Computed values

At the r²SCAN+rVV10 level, tetragonal GeIn$_4$Sb$_2$Te (space group I$\bar{4}$2m, no. 121) shows a density of 5.60 g/cm³, an energy above the lowest-energy combination of other phases of 6 meV atom⁻¹ and a cohesion energy of 3.05 eV atom⁻¹.